Calculated properties

With PBEsol, we obtain for Al8 Co3 Mn1 Ni4 (I4/mmm) a ΔEf of -0.60 eV atom⁻¹.

With HSEsol, we obtain for Li2 O3 Ti1(010) (C2/c) (12.8-Å-thick slab) a computed minimum direct energy gap of 3.373 eV.